Calculated properties

| Compound | Space group | Case | Method | Result |
|---|---|---|---|---|
| MoCo4Al5 | P4/mmm | -3% biaxial strain in the (100) plane, other dimensions held | r2SCAN | mean density of states in a window of roughly ±0.2 eV centred on E_F 0.504 states/eV per atom; energy relative to the unstrained structure 32.10 meV per atom; mean in-plane normal stress in the tension-positive convention -15.18 GPa |
| CoPtPdNi5 | P4/mmm | -0.5% uniaxial strain along [110] | r2SCAN | mean density of states in a window of roughly ±0.2 eV centred on E_F 0.976 states/eV per atom; spin polarization P close to the Fermi level -68.45 %; largest atomic spin magnetic moment 2.081 μ_B |